Formula & Space group & Functional & Result \\
\hline
IrTe & #166 & DFT (r2SCAN) & mass density 11.52 g/cm^3; decomposition energy ΔEd (compound minus competing phases) 336 meV per atom; cohesive energy 4.62 eV/atom; electronic DOS g(EF) 0.91 per eV per atom \\
BiCsF₄ & #36 & rev-vdW-DF2 & mass density 4.99 g/cm^3; decomposition energy ΔEd (compound minus competing phases) 31 meV per atom \\
ScPoBr & Pmmn & r2SCAN+D4 & mass density 5.76 g/cm^3 \\
BiK₅O₄W & #166 & DFT (r2SCAN) & mass density 3.74 g/cm^3; decomposition energy ΔEd (compound minus competing phases) 17 meV per atom; cohesive energy 4.03 eV/atom \\
InS₂Zr & #166 & DFT (r2SCAN) & mass density 4.68 g/cm^3; decomposition energy ΔEd (compound minus competing phases) 58 meV per atom; cohesive energy 4.79 eV/atom; electronic DOS g(EF) 0.50 per eV per atom \\
Ba₃NPt & #63 & DFT (PBEsol) & mass density 7.33 g/cm^3; electronic DOS g(EF) 0.71 per eV per atom \\
RbBaLaTi3O9 & Cm & DFT (PBEsol) & mass density 5.84 g/cm^3 \\
Cl₂I₂Ta & #71 & optB86b-vdW & mass density 5.60 g/cm^3; decomposition energy ΔEd (compound minus competing phases) -14 meV per atom \\
baddeleyite-type NbON & P21/c & r2SCAN+D4 & mass density 6.39 g/cm^3; decomposition energy ΔEd (compound minus competing phases) -78 meV per atom \\
BaP₄Pd₄ & #87 & DFT (r2SCAN) & mass density 6.28 g/cm^3; decomposition energy ΔEd (compound minus competing phases) 180 meV per atom; cohesive energy 4.12 eV/atom; electronic DOS g(EF) 0.55 per eV per atom \\
Ac₂Ga₅Hg₂Tl & #115 & DFT (r2SCAN) & mass density 9.85 g/cm^3; decomposition energy ΔEd (compound minus competing phases) 37 meV per atom; cohesive energy 2.89 eV/atom; electronic DOS g(EF) 0.14 per eV per atom \\
Co₂Nb₃Re & #42 & DFT (r2SCAN) & mass density 10.94 g/cm^3; decomposition energy ΔEd (compound minus competing phases) 111 meV per atom; cohesive energy 6.14 eV/atom; electronic DOS g(EF) 1.03 per eV per atom \\
Tl2Hg2ZnSe4 & C2/c & r2SCAN+rVV10 & mass density 8.26 g/cm^3; decomposition energy ΔEd (compound minus competing phases) 1 meV per atom; cohesive energy 2.53 eV/atom \\
LiAl3 & I4/mmm & DFT (r2SCAN) & mass density 2.27 g/cm^3; decomposition energy ΔEd (compound minus competing phases) 32 meV per atom; cohesive energy 3.15 eV/atom; electronic DOS g(EF) 0.31 per eV per atom \\
AsCdPt₅ & #123 & r2SCAN+rVV10 & mass density 17.06 g/cm^3; decomposition energy ΔEd (compound minus competing phases) -14 meV per atom; cohesive energy 5.29 eV/atom; electronic DOS g(EF) 0.41 per eV per atom \\
Al₂Au₂Sr & #129 & DFT (r2SCAN) & mass density 8.38 g/cm^3; decomposition energy ΔEd (compound minus competing phases) 8 meV per atom; cohesive energy 3.86 eV/atom; electronic DOS g(EF) 0.45 per eV per atom \\